Formula, Space group, Case, Theory, Remark, Result
Zn3As2O8, P-1, -, DFT (LDA), -, harmonic average of the effective mass of holes over crystal directions 1.670 m_e
FeCoNiZnN, Pmmm, -, DFT (PBEsol), doubtful: the cell and its end members may not have kept one structure, mixing energy relative to Fe2NiZnN and Co2NiZnN in the P4/mmm structure 14.70 meV/atom
IrPtSn4, "P4/mmm, No. 123", (001) in-plane biaxial strain of -1.6%, DFT (LDA), -, total energy per atom referenced to zero strain 5.123 meV/atom; avg. in-plane stress (+ = tension) -2.096 GPa
RhNiAl2, Pmma, -, DFT (r2SCAN), -, ΔH_f -0.90 eV per atom
Rb2NaRhF6, "Fm-3m, No. 225", -, hybrid DFT (HSE06), -, calculated band gap 4.52 eV
PtAgCuAl3, "Pmm2, No. 25", -, PET-OMAD-S (machine-learned potential), -, bulk modulus B_0 108 GPa
ordered SrPdSb0.75As0.25, "Imm2, No. 44", -, hybrid DFT (HSE06), -, mixing energy relative to SrPdSb and SrPdAs in the P63/mmc structure 8.094 meV/atom
SrAl2S4, Cccm, -, DFT (PBEsol), without LO-TO splitting, highest phonon wavenumber at q = 0 (without LO–TO splitting) 512 cm-1